Calculated properties

With r²SCAN, we obtain for Ta-site Zr in amorphous Ta39Al14N47 (mean value over the sites sampled) (remark: not checked against measurements; a learned potential made the glass) an E_sub (vs. bulk Zr and bulk Ta) of -0.99 eV.
With r2SCAN+rVV10, we obtain for polar orthorhombic (Pca21) HfO2 with Se on 1.56% of the anion sites (stress-free, Hf32O63Se cell, uniform polarization reversal through the tetragonal structure) (remark: not checked against measurements; the tetragonal structure is no minimum here, so the path may pass by others) a ferroelectric switching barrier of 104.4 meV per formula unit, a reaction energy of polarization switching, E_final − E_initial, without dopant rearrangement of 0.0 meV per formula unit and a spontaneous polarisation along c, taken as half the switched charge of 56.0 μC/cm2.
Calculations on the reaction NiCp(NO)* → Ni(Cp)* + NO* on Al/Ni-terminated NiAl(110) precovered with 12.8 Al per nm² (surface cell area 0.94 nm²) with RPBE//rev-vdW-DF2 (remark: the surface itself rearranges; it binds differently on the clean surface) yield a transition-state destabilisation relative to the clean surface, both energies referenced to the gas (positive = less stable) of -1.09 eV.
Calculations on Pca2₁ ZrO2 with 12.5% Y on cation sites, compensated by vacancies on 3.12% of O sites (film constrained in plane to the (111) net of the polar phase, biaxially strained by 0%, own lowest-energy orientation, alloy modeled by one Zr28Y4O62 SQS) with HSE06 on r2SCAN+rVV10 geometries (remark: not checked against measurements; a more distorted form of the stress-free polar phase is lower) yield an E_HOMO − E_HOMO(polar Pca2_1 film), anion-aligned of 0.00 eV and a CBM relative to the polar Pca21 film's CBM, anion-aligned of 0.00 eV.